Simulation summary

[r2SCAN] (010)-oriented Zr₃PbN surface [Cmcm]: work function = 4.30 eV
[r2SCAN] (110)-oriented AuSi surface [Cmcm]: work function = 4.33 eV
[r2SCAN] (001)-oriented LuRu₂P₂ surface [I4/mmm]: work function = 2.30 eV
[r2SCAN] Pd5Te6 [C2/m], (021) surface: work function = 4.71 eV